Calculations on the Ga–vacancy complex (Ga_Ti–V_O) in rutile titanium dioxide (P4_2/mnm) (charge 0, spin 1/2, about C1 symmetry, nucleus: O with 3 Ti at 1.86 to 2.02 Å, 2.02 Å from the atom with the most spin) with DD-PBE0 on HSE06 geometries (remark: the defect's images may have set the spin's place) yield an isotropic hyperfine interaction with the oxygen-17 nucleus of 5.56 MHz, a uniaxial hyperfine constant b of the oxygen-17 nucleus (A∥ = a + 2b) of -2.63 MHz and a spin density integrated over the atom's Voronoi cell of 0.012 electrons.